Calculated properties

gaseous InCl(OMe)⁺, singlet, cation of: chloro(methoxo)indium
functional: ωB97X-D3(BJ)
indium–chlorine distance: 2.197 angstrom
indium–oxygen distance: 1.881 angstrom
∠Cl–In–O: 173 deg

formation of InCl₂ and SiCl₄ from InCl₃ and SiCl₃ via gas-phase abstraction
functional: ωB97X-D3(BJ)
d(In-Cl) for the reacting bond of reactant 1: 2.28 angstrom
Mayer bond order in reactant 1 of the In–Cl bond involved in the reaction: 1.06
In Hirshfeld charge (first reactant): 0.67 e

gaseous InCl2⁻, singlet, anion of: indium dichloride
functional: ωB97X-D3(BJ)
centre-to-ligand In–Cl distance: 2.535 angstrom
θ_Cl-In-Cl: 98 deg

gaseous InCl3(PH3)
functional: PBE0-D3(BJ)
R(In-Cl), central atom-ligand: 2.328 angstrom
R(In-P), central atom-ligand: 2.703 angstrom
intrinsic atomic orbital charge on the central In: 0.87 e
QTAIM atomic charge q(In) at the central atom: 1.59 e

the gas-phase silylation InCl3 + Si2H6 → In(SiH3)Cl2 + SiH3Cl
functional: ωB97X-D3(BJ)
d(In-Cl) for the reacting bond of reactant 1: 2.28 angstrom
Mayer bond order in reactant 1 of the In–Cl bond involved in the reaction: 1.06
In Hirshfeld charge (first reactant): 0.67 e
r_Si–Si (reacting bond, reactant 2): 2.33 angstrom
MBO(Si–Si) for the reacting bond in the second reactant: 0.95
Hirshfeld charge q(Si) at the reaction centre of the second reactant: 0.2 e

product complex (PC) for the ligand exchange InCl₃(g) + AlI₃(g) → InCl₂I(g) + AlClI₂(g), singlet state
functional: ωB97X-D3(BJ)
distance between the In and Cl atoms whose bond is broken in the reaction: 4.24 angstrom
In-Cl MBO (bond broken on reaction): 0.00
distance between the Al and I atoms whose bond is broken in the reaction: 4.77 angstrom
Al-I MBO (bond broken on reaction): 0.00
In–I distance (bond formed in the reaction): 2.58 angstrom
Mayer bond order for the indium–iodine bond established in the course of the reaction: 1.15

gaseous [InCl2(NEtMe)]2
functional: PBE0-D3(BJ)
R(In-Cl), central atom-ligand: 2.329 angstrom
smallest In-N interatomic distance, central atom to ligand: 2.195 angstrom
longest In-N bond length, centre to ligand: 2.199 angstrom
intrinsic atomic orbital charge on the central In: 0.97 e
QTAIM atomic charge q(In) at the central atom: 1.64 e
M–M distance, where M is the central atom: 3.173 angstrom